Task: estimate the r2SCAN+rVV10 result for a Zn interstitial in Sc$_{3}$SbTe$_{3}$ (space group I4$_{1}$32, no. 214).
Answer: binding energy of one added Zn atom -0.80 eV, voltage for one added Zn atom -0.40 V, volume that one added Zn atom takes up 12.7 Å³ and change of the cell's net moment with one Zn atom added 0.00 μB

Task: estimate the DFT (r2SCAN) result for a Zn interstitial in Ti$_{5}$Ge$_{4}$ (space group Pnma, no. 62).
Answer: binding energy of one added Zn atom -2.46 eV, voltage for one added Zn atom -1.23 V, volume that one added Zn atom takes up 17.2 Å³ and change of the cell's net moment with one Zn atom added 0.00 μB

Q: What does DFT (r2SCAN) give for a Zn interstitial in Zr$_{2}$HfN (space group Cmc2$_{1}$, no. 36)?
A: The binding energy of one added Zn atom is -1.62 eV, the voltage for one added Zn atom is -0.81 V, the volume that one added Zn atom takes up is 19.0 Å³ and the change of the cell's net moment with one Zn atom added is 0.00 μB.

Q: What does DFT (LDA) give for a Zn interstitial in Zr$_{6}$O$_{2}$N (space group Pnnm, no. 58)?
A: The binding energy of one added Zn atom is -2.33 eV, the voltage for one added Zn atom is -1.17 V, the volume that one added Zn atom takes up is 16.9 Å³ and the change of the cell's net moment with one Zn atom added is 0.00 μB.

Task: estimate the DFT (r2SCAN) result for a Zn interstitial in MnP-type palladium monogermanide (space group Pnma, no. 62).
Answer: binding energy of one added Zn atom -1.60 eV, voltage for one added Zn atom -0.80 V, volume that one added Zn atom takes up 18.3 Å³ and change of the cell's net moment with one Zn atom added 0.00 μB

Q: What does DFT (r2SCAN) give for a Zn interstitial in Al$_{7}$Sr$_{8}$ (space group P2$_{1}$3, no. 198)?
A: The binding energy of one added Zn atom is 0.17 eV, the voltage for one added Zn atom is 0.09 V, the volume that one added Zn atom takes up is -2.3 Å³ and the change of the cell's net moment with one Zn atom added is -1.39 μB.

Q: What does r2SCAN+rVV10 give for interstitial Zn in Ca3Pd4Bi8 (space group Pbam) (remark: with one Pd atom pushed out of its site, with the framework broken)?
A: The binding energy of one added Zn atom is -0.78 eV.

Task: estimate the DFT (r2SCAN) result for a Zn interstitial in Pd$_{6}$Sr$_{2}$Ge (space group C2/m, no. 12) (remark: with the framework broken).
Answer: binding energy of one added Zn atom -0.88 eV

Q: What does DFT (r2SCAN) give for a Zn interstitial in Co$_{7}$W (space group P$\bar{6}$m2, no. 187) (remark: with one Co atom pushed out of its site, with the framework broken)?
A: The binding energy of one added Zn atom is -2.94 eV.

Q: What does DFT (r2SCAN) give for a Zn interstitial in Zr$_{2}$HfC$_{2}$ (space group C2/c, no. 15)?
A: The binding energy of one added Zn atom is -1.66 eV, the voltage for one added Zn atom is -0.83 V, the volume that one added Zn atom takes up is 14.1 Å³ and the change of the cell's net moment with one Zn atom added is 0.00 μB.

Task: estimate the DFT (r2SCAN) result for interstitial Zn in TaW (space group Fd-3m) (remark: sensitive to the k-mesh).
Answer: binding energy of one added Zn atom -6.76 eV and voltage for one added Zn atom -3.38 V

Task: estimate the DFT (r2SCAN) result for interstitial Zn in Sm2TmSi2 (space group P4/mbm) (remark: 4f moments left out).
Answer: binding energy of one added Zn atom -1.41 eV, voltage for one added Zn atom -0.71 V, volume that one added Zn atom takes up 12.0 Å³ and change of the cell's net moment with one Zn atom added -3.09 μB

Task: estimate the DFT (r2SCAN) result for a Zn interstitial in Ti$_{2}$HfC$_{2}$ (space group R$\bar{3}$m, no. 166).
Answer: binding energy of one added Zn atom -0.86 eV, voltage for one added Zn atom -0.43 V, volume that one added Zn atom takes up 16.3 Å³ and change of the cell's net moment with one Zn atom added 3.01 μB

Task: estimate the DFT (r2SCAN) result for a Zn interstitial in Pt$_{3}$Ge$_{2}$ (space group Pnma, no. 62) (remark: with one Pt atom pushed out of its site, with the framework broken).
Answer: binding energy of one added Zn atom -0.63 eV

Task: estimate the DFT (r2SCAN) result for interstitial Zn in VMo2C2 (space group R-3m).
Answer: binding energy of one added Zn atom -4.58 eV, voltage for one added Zn atom -2.29 V, volume that one added Zn atom takes up 18.0 Å³ and change of the cell's net moment with one Zn atom added 0.00 μB

Task: estimate the DFT (r2SCAN) result for a Zn interstitial in SnPd$_{6}$Hf (space group P4/mmm, no. 123).
Answer: binding energy of one added Zn atom -2.46 eV, voltage for one added Zn atom -1.23 V, volume that one added Zn atom takes up 22.8 Å³ and change of the cell's net moment with one Zn atom added 0.00 μB

Task: estimate the DFT (r2SCAN) result for a Zn interstitial in TiHfN$_{2}$ (space group R$\bar{3}$m, no. 166).
Answer: binding energy of one added Zn atom -7.71 eV, voltage for one added Zn atom -3.86 V, volume that one added Zn atom takes up 19.6 Å³ and change of the cell's net moment with one Zn atom added 0.00 μB

Q: What does DFT (r2SCAN) give for a Zn interstitial in Mg$_{6}$BaGe$_{2}$ (space group P4/mmm, no. 123)?
A: The binding energy of one added Zn atom is -1.18 eV, the voltage for one added Zn atom is -0.59 V, the volume that one added Zn atom takes up is 22.7 Å³ and the change of the cell's net moment with one Zn atom added is 0.00 μB.

Q: What does r2SCAN+U give for a Zn interstitial in CaNiVO$_{9}$P$_{2}$ (space group Pnma, no. 62)?
A: The binding energy of one added Zn atom is -0.88 eV, the voltage for one added Zn atom is -0.44 V, the volume that one added Zn atom takes up is 20.6 Å³ and the change of the cell's net moment with one Zn atom added is 0.00 μB.

Q: What does DFT (r2SCAN) give for a Zn interstitial in β-NaFeO2-type magnesium silicon nitride?
A: The binding energy of one added Zn atom is -7.19 eV, the voltage for one added Zn atom is -3.59 V, the volume that one added Zn atom takes up is 18.2 Å³ and the change of the cell's net moment with one Zn atom added is 0.00 μB.

Q: What does DFT (r2SCAN) give for a Zn interstitial in WScN$_{3}$ (space group R3c, no. 161)?
A: The binding energy of one added Zn atom is -2.33 eV, the voltage for one added Zn atom is -1.17 V, the volume that one added Zn atom takes up is 14.6 Å³ and the change of the cell's net moment with one Zn atom added is 0.00 μB.

Task: estimate the DFT (r2SCAN) result for a Zn interstitial in Th3P4-type zirconium(IV) nitride (remark: may include the filling of a band).
Answer: binding energy of one added Zn atom -6.71 eV and voltage for one added Zn atom -3.36 V

Task: estimate the r2SCAN+rVV10 result for a Zn interstitial in BeHg$_{3}$Se$_{4}$ (space group I$\bar{4}$2m, no. 121) (remark: with one Hg atom pushed out of its site, may include the filling of a band, with the framework broken).
Answer: binding energy of one added Zn atom -0.82 eV

Q: What does DFT (r2SCAN) give for a Zn interstitial in AlMo$_{2}$C MAX phase?
A: The binding energy of one added Zn atom is -2.04 eV, the voltage for one added Zn atom is -1.02 V, the volume that one added Zn atom takes up is 11.8 Å³ and the change of the cell's net moment with one Zn atom added is 0.00 μB.